The reaction Hf(OtBu)4 → Hf(OtBu)3* + OtBu* (Hf(OtBu)4 = tetrakis(tert-butoxo)hafnium) on hydroxylated ZrO₂(1̄11) in the monoclinic phase, with 4.5 bridging OH/nm² (in-plane cell area 1.33 nm²) was studied in HSE06-D3(BJ)//r²SCAN+rVV10 (remark: not checked against measurements), where its reaction energy (from the separated reactants to the adsorbed products) equals -2.15 eV. Within hybrid DFT (HSE06), H_i defect in amorphous In-Ga oxide, cation ratio In:Ga = 1:5 (mean over samples, E_F = E_CBM, vs. ½H₂) (remark: a learned potential made the glass; the activation energy is too high, to judge by measurements) is found to have a lowest formation energy plus long-range migration barrier (charge +1) of 0.85 eV. the gas-phase dissociation GeCpCl3 → GeCpCl2 + Cl was studied in r²SCAN-D4//ωB97X-D3(BJ) (remark: not checked against measurements), where its bond dissociation energy at 0 K equals 3.82 eV. Within DFT (r2SCAN), an O atom (bonded to 1 In and 2 Ga; 3.00 Å from the defect) at an O vacancy holding one H (charge +1; as H on metal; the missing O was bonded to 1 Ga and 3 Zn; nearest metals Zn at 1.8 Å, Zn at 1.9 Å, Zn at 2.6 Å, Ga at 3.0 Å and In at 3.4 Å) in InGaZnO₄ in the amorphous phase (remark: not checked against measurements; a learned potential made the glass; without the cell's charged background, about 0.2 eV higher per unit of positive charge; with the core hole its sign may differ) is found to have an initial-state O 1s binding-energy shift (relative to its element's mean in the defect-free film) of -0.26 eV and an initial-state O 1s binding-energy shift (relative to the same atom without the defect) of 0.03 eV. the second transition state in the aqueous cleavage of the In-N bond of In(OH)F(H2O)-NHIn(OH)2(H2O) (a cluster model of InN) by HF with H3O⁺ (3 further explicit waters, etchant at 1 mol/L, its parts already together, a path on which the metal first binds the new group; at this point: In-N breaks and H transfer) was studied in ωB97M-V/SMD//B3LYP-D4, where its In-N Wiberg bond order (bond to the leaving group) equals 0.10, its intrinsic atomic orbital charge on the central In equals 1.66 e and its intrinsic atomic orbital charge on the leaving N equals -1.01 e. Within HSE06 (relaxed in HSE06), an interstitial O₂ molecule in amorphous In-Ga-Zn oxide (In:Ga:Zn = 2:3:1) (vs. gas-phase O₂, Fermi level set to the CB edge) (remark: a learned potential made the glass; not checked against measurements, and a related check on crystals missed; without dispersion) is found to have a standard deviation over sites beside voids of the formation energy (charge 0) of 0.40 eV, a standard deviation over sites beside voids of the formation energy (charge -1) of 0.35 eV and a standard deviation over sites beside voids of the formation energy (charge -2) of 0.28 eV. O migration by the interstitial mechanism in TiN (Fm-3m) (under 1 bar of O2, as if the solution stayed dilute and no compound formed) was studied in r²SCAN+rVV10 + harmonic transition-state theory on rescaled r²SCAN geometries and vibrations (remark: not checked against measurements), where its log10 of the permeability in atoms/(m s) (100 °C) equals -26.2, its log10 of the permeability in atoms/(m s) (400 °C) equals -6.5 and its log10 of the permeability in atoms/(m s) (800 °C) equals 2.7. Within ωB97X-D3(BJ), gaseous GaCl(NEtMe)⁺ (singlet, cation of: chloro(ethylmethylamido)gallium) (remark: the ion is at best metastable) is found to have a Hirshfeld charge on the Ga atom of 0.75 e, a Hirshfeld charge on the Cl atom of -0.02 e and a Hirshfeld charge on the ethylmethylamido ligand of 0.26 e.